Simulation summary

PET-MAD-S 1.6 (machine-learned potential) run on Rb4GaNbF12 in P-3m1, no. 164 finished: elastic modulus C44 = 7.69 GPa